When a pair made of a Zn vacancy and a Zn vacancy (V$_{Zn}$–V$_{Zn}$) in zinc-blende ZnS (defect charge of -2) is calculated with r2SCAN meta-GGA (remark: such values missed their lab check, which had only other elements), the initial-state S 2p binding-energy shift from the perfect crystal (one atom 1.7 Å from the defect's centre) is -0.02 eV, the initial-state S 2p binding-energy shift from the perfect crystal (mean over 2 atoms 2.9 Å from the defect's centre) is -1.72 eV, the initial-state S 2p binding-energy shift from the perfect crystal (mean over 2 atoms 3.0 Å from the defect's centre) is -1.69 eV, the initial-state Zn 2p binding-energy shift from the perfect crystal (mean over 2 atoms 3.2 Å from the defect's centre) is -1.25 eV, the initial-state Zn 2p binding-energy shift from the perfect crystal (mean over 2 atoms 3.3 Å from the defect's centre) is -0.61 eV and the initial-state S 2p binding-energy shift from the perfect crystal (one atom 3.4 Å from the defect's centre) is 0.11 eV.